Simulation summary

| Crystal | Space group | Theory | Remark | Formation energy from the elements [eV atom⁻¹] |
|---|---|---|---|---|
| K5H4Cl | Immm, #71 | r2SCAN | - | -0.66 |
| LaCN2I | P21/m, #11 | PET-OMAD-S (machine-learned potential) | - | -0.87 |
| HfWCS | P-6m2, #187 | PBEsol+SOC | doubtful: it includes the strain energy of another functional's geometry | -0.72 |
| In3BP2Sb2 | Cm, #8 | r2SCAN | - | 0.04 |
| tantalum niobium silicide Ta2NbSi | Ama2, #40 | AM05 | doubtful: it includes the strain energy of another functional's geometry | -0.37 |
| lead cadmium telluride PbCd4Te5 | Imm2, #44 | PBEsol | - | -0.31 |
| BiSb3S4TeSe | Cm, #8 | PET-OMat-S+D3(BJ) (machine-learned potential) | - | -0.33 |
| calcium gold manganese silicide CaAuMnSi2 | I-4m2, #119 | r2SCAN | - | -0.54 |
| strontium titanium niobium oxide Sr2TiNbO6 | I4/m, #87 | MS1 | - | -3.15 |
| PbSi3CGe3 | Pmm2, #25 | PBEsol | - | 0.29 |
| Sc-Ni-Zn compound Sc2NiZn | Amm2, #38 | PBEsol | - | -0.37 |
| BiSO | I4/mmm, #139 | optB88-vdW | - | -0.98 |
| strontium zirconium fluoride SrZrF6 | Fm-3m, #225 | r2SCAN+SOC | - | -4.11 |
| Cr-Ru-In compound CrRu2In | R-3m, #166 | optB88-vdW | not the ground state; doubtful: it includes the strain energy of another functional's geometry | 0.22 |
| Mg-Ni-Ag compound Mg2NiAg3 | R-3m, #166 | PBEsol | - | -0.05 |
| Al2AsBi | C222, #21 | PBEsol | - | -0.13 |
| hafnium zirconium carbide Hf2Zr2C | P-3m1, #164 | LDA | - | -0.42 |
| RhAsSe | Pca21, #29 | LDA | doubtful: it includes the strain energy of another functional's geometry | -0.63 |
| SnSi3CGe3 | P3m1, #156 | SevenNet-0 (machine-learned potential) | - | 0.23 |
| calcium cadmium zinc sulfide CaCd2ZnS4 | R3m, #160 | HSE06 | - | -1.09 |
| Mg2SnPb3As4 | Pm | optB88-vdW | doubtful: it includes the strain energy of another functional's geometry | -0.22 |
| ordered InSb0.25P0.75 | Pm-3m, #221 | SCAN+rVV10 | - | 0.03 |
| BaTeWO6 | P3, #143 | MS0 | - | -2.17 |
| Ti4SnGeAs2Te4 | I-42m | r2SCAN+D3(BJ) | - | -0.62 |
| W5Mo3 | P-4m2 | mBEEF | - | 0.12 |
| Ir-Ni-Ag compound Ir10NiAg | I4/mmm, #139 | PET-OMat-S (machine-learned potential) | - | 0.11 |
| Zr-Cd-Ag compound ZrCdAg2 | I-4m2, #119 | PBEsol | - | -0.08 |
| Hf2ZrMoSi2 | Fmm2 | TM | - | -0.73 |
| C3H12GaN | R3m, #160 | vdW-DF2 | - | -0.12 |
| cadmium mercury zinc sulfide CdHg2ZnS4 | Cm, #8 | HSE06 | - | -0.55 |
| Rh-In compound Rh3In | I4/mmm, #139 | RPA@r2SCAN | - | -0.22 |
| TiN2O6F2 | P-3, #147 | LDA | doubtful: it includes the strain energy of another functional's geometry | -1.21 |